Calculated properties

transition-state theory with Eckart tunneling on PBE0-D3(BJ)//ωB97X-D3(BJ) gives the gas-phase formation of Al(CH3)ClF and SiF3CH3 from Al(CH3)2Cl and SiF4 via ligand exchange (remark: not checked against measurements) a log10 of the rate constant in cm³ molecule⁻¹ s⁻¹ (100 °C, high-pressure limit) of -20.7, a log10 of the rate constant in cm³ molecule⁻¹ s⁻¹ (200 °C, high-pressure limit) of -19.5, a log10 of the rate constant in cm³ molecule⁻¹ s⁻¹ (300 °C, high-pressure limit) of -18.7 and a log10 of the rate constant in cm³ molecule⁻¹ s⁻¹ (400 °C, high-pressure limit) of -18.0.
transition-state theory with Eckart tunneling on PBE0-D3(BJ)//ωB97X-D3(BJ) gives the gas-phase protolysis WOCl4 + HBr → WOBrCl3 + HCl (remark: the same calculation in ωB97M-V missed its lab check on rates) a log10 of the rate constant in cm³ molecule⁻¹ s⁻¹ (100 °C, high-pressure limit) of -18.1, a log10 of the rate constant in cm³ molecule⁻¹ s⁻¹ (200 °C, high-pressure limit) of -17.1, a log10 of the rate constant in cm³ molecule⁻¹ s⁻¹ (300 °C, high-pressure limit) of -16.4 and a log10 of the rate constant in cm³ molecule⁻¹ s⁻¹ (400 °C, high-pressure limit) of -15.9.
transition-state theory with Eckart tunneling on PBE0-D3(BJ)//ωB97X-D3(BJ) predicts that Rh(CH3O)2F4 + CH3OH → Rh(CH3O)3F3 + HF (gas-phase protonolysis) (remark: the same calculation in ωB97M-V missed its lab check on rates) has a log10 of the rate constant in cm³ molecule⁻¹ s⁻¹ (100 °C, high-pressure limit) of -19.0, a log10 of the rate constant in cm³ molecule⁻¹ s⁻¹ (200 °C, high-pressure limit) of -17.8, a log10 of the rate constant in cm³ molecule⁻¹ s⁻¹ (300 °C, high-pressure limit) of -17.1 and a log10 of the rate constant in cm³ molecule⁻¹ s⁻¹ (400 °C, high-pressure limit) of -16.5.
transition-state theory with Eckart tunneling on ωB97M-V//ωB97X-D3(BJ) gives the gas-phase protolysis Ti(CH3)Cl3 + CH3OH → Ti(CH3O)Cl3 + CH4 (remark: this method missed its lab check on rates) a log10 of the rate constant in cm³ molecule⁻¹ s⁻¹ (100 °C, high-pressure limit) of -20.2, a log10 of the rate constant in cm³ molecule⁻¹ s⁻¹ (200 °C, high-pressure limit) of -19.1, a log10 of the rate constant in cm³ molecule⁻¹ s⁻¹ (300 °C, high-pressure limit) of -18.3 and a log10 of the rate constant in cm³ molecule⁻¹ s⁻¹ (400 °C, high-pressure limit) of -17.7.
transition-state theory with Eckart tunneling on PW6B95-D3(BJ)//ωB97X-D3(BJ) predicts that the homogeneous gas reaction SiF4 + SiHCl → SiHClFSiF3 (bond insertion) (remark: the same calculation in ωB97M-V missed its lab check on rates; may be far slower at low pressure) has a log10 of the rate constant in cm³ molecule⁻¹ s⁻¹ (100 °C, high-pressure limit) of -18.0, a log10 of the rate constant in cm³ molecule⁻¹ s⁻¹ (200 °C, high-pressure limit) of -17.0, a log10 of the rate constant in cm³ molecule⁻¹ s⁻¹ (300 °C, high-pressure limit) of -16.4 and a log10 of the rate constant in cm³ molecule⁻¹ s⁻¹ (400 °C, high-pressure limit) of -15.9.
transition-state theory with Eckart tunneling on r²SCAN-D4//ωB97X-D3(BJ) gives SiF(OCH3)3 + HF → SiF2(OCH3)2 + CH3OH (gas-phase protonolysis) (remark: the same calculation in ωB97M-V missed its lab check on rates) a log10 of the rate constant in cm³ molecule⁻¹ s⁻¹ (100 °C, high-pressure limit) of -19.4, a log10 of the rate constant in cm³ molecule⁻¹ s⁻¹ (200 °C, high-pressure limit) of -18.2, a log10 of the rate constant in cm³ molecule⁻¹ s⁻¹ (300 °C, high-pressure limit) of -17.3 and a log10 of the rate constant in cm³ molecule⁻¹ s⁻¹ (400 °C, high-pressure limit) of -16.7.
transition-state theory with Eckart tunneling on r²SCAN-D4//ωB97X-D3(BJ) gives the gas-phase abstraction reaction between Sb(N(CH3)2)3 and NH2 producing Sb(CH3NCH2)(N(CH3)2)2 plus NH3 a log10 of the rate constant in cm³ molecule⁻¹ s⁻¹ (100 °C, high-pressure limit) of -11.4, a log10 of the rate constant in cm³ molecule⁻¹ s⁻¹ (200 °C, high-pressure limit) of -11.7, a log10 of the rate constant in cm³ molecule⁻¹ s⁻¹ (300 °C, high-pressure limit) of -11.9 and a log10 of the rate constant in cm³ molecule⁻¹ s⁻¹ (400 °C, high-pressure limit) of -12.0.
transition-state theory with Eckart tunneling on r²SCAN-D4//ωB97X-D3(BJ) predicts that the gas-phase ligand metathesis Cu(acac)2 + SiH2I2 → Cu(acac)I + SiH2IOC(CH3)(CHC(CH3)(O)) (acac: acetylacetonate) (remark: not checked against measurements; part of the path wasn't followed, so the barrier may be higher) has a log10 of the rate constant in cm³ molecule⁻¹ s⁻¹ (100 °C, high-pressure limit) of -21.4, a log10 of the rate constant in cm³ molecule⁻¹ s⁻¹ (200 °C, high-pressure limit) of -20.3, a log10 of the rate constant in cm³ molecule⁻¹ s⁻¹ (300 °C, high-pressure limit) of -19.5 and a log10 of the rate constant in cm³ molecule⁻¹ s⁻¹ (400 °C, high-pressure limit) of -19.0.
transition-state theory with Eckart tunneling on ωB97M-V//ωB97X-D3(BJ) gives the gas-phase formation of Ti(CH3)2Br2 and Al(CH3)2Br from Ti(CH3)Br3 and Al(CH3)3 via ligand exchange (remark: not checked against measurements; a lower saddle may exist; overstated, as the saddle lies below the reactants) a log10 of the rate constant in cm³ molecule⁻¹ s⁻¹ (100 °C, high-pressure limit) of -14.9, a log10 of the rate constant in cm³ molecule⁻¹ s⁻¹ (200 °C, high-pressure limit) of -15.0, a log10 of the rate constant in cm³ molecule⁻¹ s⁻¹ (300 °C, high-pressure limit) of -15.0 and a log10 of the rate constant in cm³ molecule⁻¹ s⁻¹ (400 °C, high-pressure limit) of -15.0.
transition-state theory with Eckart tunneling on PW6B95-D3(BJ)//ωB97X-D3(BJ) predicts that the gas-phase formation of WH2(CH3)4 and AlH2(CH3) from WH(CH3)5 and AlH3 via ligand exchange (remark: not checked against measurements; in ωB97M-V at 300 °C it's limited by collisions, so only an upper bound; overstated, as the saddle lies below the reactants; the pair may be trapped as a complex) has a log10 of the rate constant in cm³ molecule⁻¹ s⁻¹ (100 °C, high-pressure limit) of -9.4, a log10 of the rate constant in cm³ molecule⁻¹ s⁻¹ (200 °C, high-pressure limit) of -9.3, a log10 of the rate constant in cm³ molecule⁻¹ s⁻¹ (300 °C, high-pressure limit) of -9.3 and a log10 of the rate constant in cm³ molecule⁻¹ s⁻¹ (400 °C, high-pressure limit) of -9.2.
transition-state theory with Eckart tunneling on PW6B95-D3(BJ)//ωB97X-D3(BJ) predicts that the gas-phase reaction MoO2I2 + (CH3)2NNH2 → MoO2(CH3N(CH3)NH)I + HI (remark: the same calculation in ωB97M-V missed its lab check on rates) has a log10 of the rate constant in cm³ molecule⁻¹ s⁻¹ (100 °C, high-pressure limit) of -18.0, a log10 of the rate constant in cm³ molecule⁻¹ s⁻¹ (200 °C, high-pressure limit) of -17.6, a log10 of the rate constant in cm³ molecule⁻¹ s⁻¹ (300 °C, high-pressure limit) of -17.3 and a log10 of the rate constant in cm³ molecule⁻¹ s⁻¹ (400 °C, high-pressure limit) of -17.1.
transition-state theory with Eckart tunneling on CCSD(T)//ωB97X-D3(BJ) predicts that the gas-phase protolysis NbF5 + HBr → NbBrF4 + HF (remark: the same calculation in ωB97M-V missed its lab check on rates; its basis overbinds saddles with such heavy atoms, so the barrier is probably too low) has a log10 of the rate constant in cm³ molecule⁻¹ s⁻¹ (100 °C, high-pressure limit) of -17.2, a log10 of the rate constant in cm³ molecule⁻¹ s⁻¹ (200 °C, high-pressure limit) of -16.3, a log10 of the rate constant in cm³ molecule⁻¹ s⁻¹ (300 °C, high-pressure limit) of -15.7 and a log10 of the rate constant in cm³ molecule⁻¹ s⁻¹ (400 °C, high-pressure limit) of -15.2.
transition-state theory with Eckart tunneling on ωB97M-V//ωB97X-D3(BJ) (ωB97X-V for some structures) predicts that the gas-phase reaction MoO2(acac)2 + SiH3NHSiH3 → MoO2(N(SiH3)2)(acac) + Hacac (second reactant: a molecular model of an imide bridge; surface modeled: silicon nitride; Hacac: acetylacetone (enol), acac: acetylacetonate) (remark: not checked against measurements) has a log10 of the rate constant in cm³ molecule⁻¹ s⁻¹ (100 °C, high-pressure limit) of -19.1, a log10 of the rate constant in cm³ molecule⁻¹ s⁻¹ (200 °C, high-pressure limit) of -18.4, a log10 of the rate constant in cm³ molecule⁻¹ s⁻¹ (300 °C, high-pressure limit) of -17.9 and a log10 of the rate constant in cm³ molecule⁻¹ s⁻¹ (400 °C, high-pressure limit) of -17.5.
transition-state theory with Eckart tunneling on PW6B95-D3(BJ)//ωB97X-D3(BJ) gives the gas-phase ligand exchange Mo((CH3)3CN)2(N(CH3)2)2 + BH3 → MoH((CH3)3CN)2(N(CH3)2) + BH2N(CH3)2 (remark: not checked against measurements; in ωB97M-V at 300 °C it's limited by collisions, so only an upper bound; overstated, as the saddle lies below the reactants) a log10 of the rate constant in cm³ molecule⁻¹ s⁻¹ (100 °C, high-pressure limit) of -9.2, a log10 of the rate constant in cm³ molecule⁻¹ s⁻¹ (200 °C, high-pressure limit) of -9.2, a log10 of the rate constant in cm³ molecule⁻¹ s⁻¹ (300 °C, high-pressure limit) of -9.1 and a log10 of the rate constant in cm³ molecule⁻¹ s⁻¹ (400 °C, high-pressure limit) of -9.1.
transition-state theory with Eckart tunneling on PBE0-D3(BJ)//ωB97X-D3(BJ) predicts that the gas-phase ligand exchange Ir(acac)(cod) + SiH(CH3)3 → IrH(cod) + Si(CH3)3(OC(CH3)(CHC(CH3)(O))) (acac: acetylacetonate, cod: 1,5-cyclooctadiene) (remark: not checked against measurements; one step's saddle wasn't found in DFT) has a log10 of the rate constant in cm³ molecule⁻¹ s⁻¹ (100 °C, high-pressure limit) of -30.2, a log10 of the rate constant in cm³ molecule⁻¹ s⁻¹ (200 °C, high-pressure limit) of -27.2, a log10 of the rate constant in cm³ molecule⁻¹ s⁻¹ (300 °C, high-pressure limit) of -25.2 and a log10 of the rate constant in cm³ molecule⁻¹ s⁻¹ (400 °C, high-pressure limit) of -23.8.
transition-state theory with Eckart tunneling on ωB97M-V//ωB97X-D3(BJ) predicts that the gas-phase abstraction Rh(EtCp)(CO)2 + NH2 → Rh(cyclo[C(CHCH3)CHCHCHCH])(CO)2 + NH3 (remark: not checked against measurements) has a log10 of the rate constant in cm³ molecule⁻¹ s⁻¹ (100 °C, high-pressure limit) of -15.8, a log10 of the rate constant in cm³ molecule⁻¹ s⁻¹ (200 °C, high-pressure limit) of -15.3, a log10 of the rate constant in cm³ molecule⁻¹ s⁻¹ (300 °C, high-pressure limit) of -14.9 and a log10 of the rate constant in cm³ molecule⁻¹ s⁻¹ (400 °C, high-pressure limit) of -14.5.